{"formula": "Au₃IrZr₂ (011) surface", "sg": "Amm2, no. 38", "xc": "r2SCAN", "surface formation energy [J m-2]": 1.7}
{"formula": "Ta₂LiB₆ (101̄0) surface", "sg": "P6/mmm, no. 191", "xc": "r2SCAN", "work function [eV]": 4.2}
{"formula": "Sr8Ga16S31", "sg": "P1", "xc": "HSE06", "calculated direct band gap [eV]": 2.79, "calculated band gap including spin-orbit coupling [eV]": 2.79, "D_calc [g/cm³]": 3.53, "signed distance to the hull of all other phases (positive above) [meV per atom]": 26}
{"formula": "Pd₆Ca₂Si (101̄7) surface", "sg": "R3̄m, no. 166", "xc": "r2SCAN", "work function [eV]": 4.2}
{"formula": "BiAs₃O₆", "sg": "P3̄, no. 147", "xc": "r²SCAN+rVV10", "layer exfoliation energy [meV Å⁻²]": 18.5}
{"formula": "3R-molybdenum ditelluride", "xc": "the study of doping limits (r²SCAN+rVV10, against HSE06's band edges)", "p-type doping limit above the VBM [eV]": -0.87, "n-type doping limit (E_CBM − E_F) [eV]": -0.66}
{"formula": "Tl2CdO2", "sg": "P63mc", "xc": "r2SCAN", "ε_∞ (r2SCAN)": 7.75}
{"formula": "Mo₃₁AlO₄₈", "sg": "R3, no. 146", "xc": "r²SCAN+U", "volume per atom [A^3/atom]": 12}